Calculated properties

CuAu-ordered GaAlAs2 in P-4m2, Na on Ga's site, an ordered alloy
functional: DD-RSH-CAM
closest sodium–arsenic distance, charge state 0: 2.68 Å
Na displacement from the ideal lattice site, charge state 0: 0.32 Å
closest sodium–arsenic distance, charge state -1: 2.65 Å
Na displacement from the ideal lattice site, charge state -1: 0.20 Å